{"formula": "Ru3Sr2O8", "sg": "C2/m, monoclinic", "case": "neutral vacancy on the ruthenium sublattice (V_Ru) (site 1 of 2), supercell of 26 atoms", "xc": "PBEsol+DMFT", "largest lasting moment of a d shell in the paramagnet [μB]": 2.454, "largest instantaneous moment of a d shell [μB]": 2.744}
{"formula": "W4TaZr", "sg": "P63mc, hexagonal", "xc": "BLYP", "calculated band gap [eV]": 0.00}
{"formula": "La2Ni3Si2", "sg": "C2/m", "case": "(100) surface, 9.5 Å film", "xc": "PBEsol", "density of states within about 0.2 eV of the Fermi level [states/eV per atom]": 0.702}
{"formula": "Co3C2Se2O10", "sg": "C2/m, monoclinic", "case": "nickel-on-cobalt substitution (Ni_Co) (site 1 of 2), substituted fraction x = 1/6", "xc": "HSE06", "calculated widest gap near the Fermi level [eV]": 3.787, "calculated gap between filled and empty levels [eV]": 3.787, "net spin moment of the cell [μB]": 17, "largest spin moment on one atom [μB]": 2.723}
{"formula": "AuRu2Nb2", "sg": "P4/mbm, tetragonal", "case": "neutral niobium antisite on the gold site (Nb_Au), vs. pure elements, 30 atoms/cell", "xc": "r2SCAN+SOC", "remark": "doubtful: it includes the strain energy of another functional's geometry", "defect formation energy [eV]": 0.52}
{"formula": "Al4InSb5(100) slab", "sg": "I-4m2, tetragonal", "case": "4.4 Å thick film", "xc": "MGGAC", "ionization potential [eV]": 5.56}
{"formula": "SnTiSSe3", "sg": "Pm, monoclinic", "xc": "r2SCAN+D3(BJ)", "mean spacing of the layers [Å]": 6.023}
{"formula": "pyrochlore Pt2Tl2O7", "case": "gallium-on-thallium substitution (Ga_Tl), substituted fraction x = 1/8", "xc": "DD-RSH-CAM", "calculated widest gap near the Fermi level [eV]": 2.297, "calculated gap between filled and empty levels [eV]": 2.297}
{"formula": "AgYS2", "sg": "C2/m, monoclinic", "case": "neutral vacancy on the sulfur sublattice (V_S) (site 2 of 2), vs. pure elements, 32 atoms/cell", "xc": "r2SCAN", "defect formation energy [eV]": 3.36}
{"formula": "Ir3AgLa2Ge4", "sg": "C222, orthorhombic", "case": "manganese-on-iridium substitution (Mn_Ir) (4-fold site), substituted fraction x = 1/9", "xc": "r2SCAN", "substitution energy [eV]": 0.20}
{"formula": "IrSi(100) slab", "sg": "P21/c, monoclinic", "case": "12.6 Å thick film", "xc": "r2SCAN+rVV10", "remark": "doubtful: it includes the strain energy of another functional's geometry", "surface energy [J/m²]": 2.05}
{"formula": "PdPt2Fe3", "sg": "P4/mmm, tetragonal", "xc": "PBEsol", "transverse speed of sound in a polycrystal [km/s]": 2.763, "elastic Debye temperature [K]": 387.1}
{"formula": "CdI2-type CaI2", "sg": "P-3m1", "case": "sheet, 1 layer", "xc": "r2SCAN+D3(BJ)", "mean electron mass [electron masses]": 0.64}
{"formula": "Ag6La2Ca", "sg": "P6/mmm, hexagonal", "case": "neutral silver self-interstitial (Ag_i), supercell of 27 atoms", "xc": "r2SCAN+SOC", "density of states within about 0.4 eV of the Fermi level [states/eV per atom]": 0.628}
{"formula": "NiRu3Sc2", "sg": "R-3m, rhombohedral", "xc": "PBEsol", "density of states within about 0.4 eV of the Fermi level [states/eV per atom]": 0.834}
{"formula": "Ti2NbTe6", "sg": "C2/m, monoclinic", "xc": "rev-vdW-DF2", "density of states within about 0.2 eV of the Fermi level [states/eV per atom]": 0.628}